DFT results

compound; case; functional; remark; lower limit of the log10 uptake rate ratio (bare SiGe to SiO2) at 600 °C; upper limit of log10 S at 600 °C (S = uptake rate on bare SiGe divided by that on SiO2)
bare Si0.5Ge0.5(100), with buckled dimers (p(2×2)) versus amorphous SiO2 with 4.1 OH per nm²; initial uptake of Si3H8 with no inhibitor, precursor partial pressure 10 Pa; transition-state theory on HSE06-D3(BJ)//r²SCAN+rVV10 (no better than guessing on published processes); "r2SCAN+rVV10 missed its lab check on sticking probabilities; first steps on ideal surfaces, not a film's selectivity; one patch of a glass that a learned potential made; the limits are for a further step that takes 1 s or no time; the slab has a lower form; this approach missed its lab check on selectivity"; 7.6; 8.8